{"formula": "amorphous Si3N4 with 4.3 NH2 and 4.3 NH per nm²", "case": "etch step (*N)SiF3 + HF(g) + H2O(g) → *NH + H2O(g) + SiF4(g) (HF breaking the last Si-N back bond, with H2O as the proton's relay; once the site has reacted with 2 HF), at the Si that starts bonded to F at 1.58, F at 1.58, F at 1.58 and N at 1.67 Å, whose 1.67 Å bond breaks, 1.16 nm² cell", "xc": "HSE06-D3(BJ)//r2SCAN+rVV10", "remark": "not checked against measurements; a proton is already shared or passed in the adsorbed state; one patch of a glass that a learned potential made; one site of one small amorphous model; the surface is metastable, as it has a lower form", "co-adsorption energy of the two reactant molecules (negative if bound) [eV]": -1.31}